Simulation summary

We ran DFT-r2SCAN on TlBa2InO5 in Ima2 and found that its density is 7.19 g/cm³, its energy above competing phases is -20 meV/atom and its cohesive energy is 4.59 eV/atom.

When Lu2Ti2O5Se2 in R3m is calculated with DFT-r2SCAN, the density is 6.56 g/cm³, the energy above competing phases is 207 meV/atom, the cohesive energy is 6.24 eV/atom and the states at Fermi level is 0.08 per eV per atom.

When Ni16Ge15Te in Amm2 is calculated with DFT-r2SCAN, the density is 7.99 g/cm³, the energy above competing phases is 37 meV/atom, the cohesive energy is 4.44 eV/atom and the states at Fermi level is 0.43 per eV per atom.

When YNiTl in Pmma is calculated with DFT-r2SCAN, the density is 9.45 g/cm³, the energy above competing phases is 24 meV/atom, the cohesive energy is 3.99 eV/atom and the states at Fermi level is 0.71 per eV per atom.

We ran r2SCAN+rVV10 on BaAl2Se4 in I-4 and found that its density is 4.11 g/cm³, its energy above competing phases is 72 meV/atom and its cohesive energy is 4.38 eV/atom. In the lab, BaAl2Se4 (P4/nnc) shows a density of 4.18 g/cm³ (directly measured density).

We ran r2SCAN+rVV10 on antimony phosphide (SbP) in P2/m and found that its density is 5.10 g/cm³, its cohesive energy is 3.10 eV/atom and its states at Fermi level is 0.13 per eV per atom.

We ran r2SCAN+rVV10 on tungsten sulfoselenide (WSeS) in P-3m1 and found that its density is 8.39 g/cm³, its energy above competing phases is 13 meV/atom and its cohesive energy is 5.48 eV/atom.

When ordered Mg0.8Cd0.2Te in P2_1 is calculated with r2SCAN+rVV10, the density is 4.18 g/cm³, the energy above competing phases is 2 meV/atom and the cohesive energy is 3.02 eV/atom.

When NaGdGe38Se8S32 in P-1 is calculated with DFT-r2SCAN, the density is 4.35 g/cm³, the energy above competing phases is 140 meV/atom and the cohesive energy is 3.58 eV/atom.

When Hf15Ti4C16As4 in P-3m1 is calculated with r2SCAN+rVV10, the density is 10.90 g/cm³, the energy above competing phases is 37 meV/atom, the cohesive energy is 7.61 eV/atom and the states at Fermi level is 0.25 per eV per atom.

We ran DFT-r2SCAN on NbReB2 in Amm2 and found that its density is 11.80 g/cm³, its energy above competing phases is 116 meV/atom, its cohesive energy is 7.10 eV/atom and its states at Fermi level is 0.41 per eV per atom.

We ran r2SCAN+rVV10 on CsPaP2 in R-3m and found that its density is 5.78 g/cm³, its energy above competing phases is -7 meV/atom and its cohesive energy is 4.68 eV/atom.

We ran DFT-r2SCAN on Ca2DyNbO6 in Pc and found that its density is 5.51 g/cm³ and its energy above competing phases is 19 meV/atom.

When Ta4PdPb in P4/nmm is calculated with r2SCAN+rVV10, the density is 14.81 g/cm³, the energy above competing phases is 109 meV/atom, the cohesive energy is 6.79 eV/atom and the states at Fermi level is 0.72 per eV per atom.

When YZr2VO8 in P2/c is calculated with DFT-r2SCAN, the density is 5.34 g/cm³, the energy above competing phases is 51 meV/atom and the cohesive energy is 7.04 eV/atom.

When Sc7Co12Ni5 in P-43m is calculated with DFT-r2SCAN, the density is 6.82 g/cm³, the energy above competing phases is 36 meV/atom, the cohesive energy is 4.79 eV/atom and the states at Fermi level is 0.73 per eV per atom.

When Zr5Pb3O in P6_3/mcm is calculated with DFT-PBEsol, the density is 10.10 g/cm³, the energy above competing phases is 27 meV/atom and the states at Fermi level is 0.51 per eV per atom.

We ran DFT-r2SCAN on NaNiBi in Pnma and found that its density is 7.62 g/cm³, its energy above competing phases is 158 meV/atom, its cohesive energy is 2.77 eV/atom and its states at Fermi level is 0.47 per eV per atom.

When Na2La2Hg3 in I4/mmm is calculated with r2SCAN+rVV10, the density is 7.97 g/cm³, the energy above competing phases is 37 meV/atom, the cohesive energy is 2.25 eV/atom and the states at Fermi level is 0.55 per eV per atom.

We ran DFT-r2SCAN on Ti12Pt2Au4C9 in P-3m1 and found that its density is 9.15 g/cm³, its energy above competing phases is 31 meV/atom, its cohesive energy is 6.40 eV/atom and its states at Fermi level is 0.35 per eV per atom.

When orthorhombic beryllium silicon nitride is calculated with DFT-r2SCAN, the density is 3.24 g/cm³, the energy above competing phases is -143 meV/atom and the cohesive energy is 5.91 eV/atom. As measured, BeSiN2 (Pna21) has a density of 3.24 g/cm³ (298 K, X-ray).

When CuPt7Sn8Te8 in P1 is calculated with r2SCAN+rVV10, the density is 10.00 g/cm³, the energy above competing phases is 43 meV/atom, the cohesive energy is 4.43 eV/atom and the states at Fermi level is 0.21 per eV per atom.

When AlO(OH) in C2/m is calculated with DFT-PBEsol, the density is 3.29 g/cm³ and the energy above competing phases is 54 meV/atom. In the lab, AlO(OH) (phase not stated) shows a density of 3.014 g/cm³.

When T2-MgAl2C2 is calculated with DFT-r2SCAN, the density is 2.99 g/cm³, the energy above competing phases is -38 meV/atom and the cohesive energy is 5.02 eV/atom.